Simulation summary

Q: What does LAK on r²SCAN geometries give for a Zn atom (neighbours O at 1.94, 1.95, 2.05, 2.18 and 2.36 Å; nearest metal Zn at 2.74 Å; 4.52 Å from the defect) at interstitial H (charge 0; as H on metal; nearest metals Zn at 1.7 Å, Zn at 1.7 Å, Zn at 2.6 Å, Zn at 2.7 Å and Zn at 3.0 Å) in non-crystalline InGaZnO<sub>4</sub> formed by cooling at 270 kelvin per picosecond (remark: a learned potential made the glass; the isotropic part lacks core polarization; this form is never the stable one in HSE06)?
A: The isotropic ⁶⁷Zn hyperfine coupling is -11.7 MHz, the principal ⁶⁷Zn hyperfine value (smallest in size) is -7.3 MHz, the principal ⁶⁷Zn hyperfine value (middle in size) is -11.4 MHz and the principal ⁶⁷Zn hyperfine value (largest in size) is -16.3 MHz.